Computed values

When AlGa2InO6 (Cm, monoclinic) ([001]–[010] shear strain: +1.5%) is calculated with DFT (PBE), the mean electron mass is 0.25 m_e.